DFT results

Mo3CAs (space group Cmcm) by MS1 => calculated band gap 0.00 eV